Calculated properties

At the r²SCAN with HSE06 band edges level, H at an interstitial site (Hᵢ) in Sr₃Ge₂B₆O₁₆ (No. 2) (under the most favorable growth conditions for the defect) shows a formation energy with Fermi level in mid gap of 1.52 eV.

At the r²SCAN with HSE06 band edges level, a S atom occupying a N lattice site (SN) in Hf₃O₃N₂ (No. 63) (under the most favorable growth conditions for the defect) shows a formation energy with Fermi level in mid gap of 1.96 eV.

At the r²SCAN+rVV10 with HSE06 band edges level, a S atom occupying an As lattice site (SAs) in SrAs (No. 189) (4h site at (1/3, 2/3, 0.21), under growth conditions most favorable to the defect) (remark: further charges may be stable) shows a formation energy with Fermi level in mid gap of 0.87 eV.

According to r²SCAN with HSE06 band edges, a F atom occupying an O lattice site (FO) in clinopyroxene CaZnGe₂O₆ (No. 15) (Wyckoff site 8f, x = 0.14, y = 0.26, z = 0.66, optimal growth conditions for forming this defect) has a formation energy with Fermi level in mid gap of 0.22 eV.

At the r²SCAN with HSE06 band edges level, Al on Li's site in Cs2LiAl3F12 (R-3m) (in the growth that favours it most) (remark: further charges may be stable) shows a formation energy with Fermi level in mid gap of -3.37 eV.

According to r²SCAN with HSE06 band edges, F on O's site in Lu(SeO3)F (P21/m) (site 2e at 0.08 0.25 0.47, in the growth that favours it most) has a formation energy with Fermi level in mid gap of 1.42 eV.

At the r²SCAN with HSE06 band edges level, interstitial Si in HP2-SiS2 (P21/c) (in the growth that favours it most) shows a formation energy with Fermi level in mid gap of 3.03 eV.

According to r²SCAN with HSE06 band edges, N on O's site in MgSeO4 (Cmcm) (site 8g at 0.25 0.47 0.25, in equilibrium with the phases into which the crystal would decompose) (remark: further charges may be stable) has a formation energy with Fermi level in mid gap of 5.06 eV.

According to r²SCAN with HSE06 band edges, a S-on-B antisite (SB) in Ag₂GaBS₄ (No. 82) (under the most favorable growth conditions for the defect) has a formation energy with Fermi level in mid gap of 2.64 eV.

At the r²SCAN with HSE06 band edges level, a Cd vacancy defect (VCd) in CdP₄ (No. 14) (under the most favorable growth conditions for the defect) (remark: further charges may be stable) shows a formation energy with Fermi level in mid gap of 0.52 eV.

According to r²SCAN with HSE06 band edges, a Mg vacancy defect (VMg) in ordered Mg₀.₇₅Hg₀.₂₅S (No. 215) (under the most favorable growth conditions for the defect) (remark: further charges may be stable) has a formation energy with Fermi level in mid gap of 2.24 eV.

At the r²SCAN with HSE06 band edges level, interstitial H in Sr2MgGe2O7 (P-421m) (in the growth that favours it most) (remark: further charges may be stable) shows a formation energy with Fermi level in mid gap of 0.41 eV.

According to r²SCAN with HSE06 band edges, Sc vacancy in YScO3 (Ibca) (site 8b at 0.25 0.25 0.25, in the growth that favours it most) (remark: further charges may be stable) has a formation energy with Fermi level in mid gap of 1.44 eV.

At the r²SCAN with HSE06 band edges level, an Al atom occupying a Mg lattice site (AlMg) in MgPdPt₂O₆ (No. 65) (host decomposition products as atomic reservoirs) (remark: further charges may be stable) shows a formation energy with Fermi level in mid gap of 2.22 eV.

At the r²SCAN with HSE06 band edges level, a Se atom occupying a Sb lattice site (SeSb) in Zr₂Pt₂GaSb (No. 122) (under the most favorable growth conditions for the defect) shows a formation energy with Fermi level in mid gap of 1.30 eV.

According to r²SCAN with HSE06 band edges, a P-on-Ga antisite (PGa) in chalcopyrite In₀.₅Ga₀.₅P (No. 122) (under the most favorable growth conditions for the defect) has a formation energy with Fermi level in mid gap of 1.69 eV.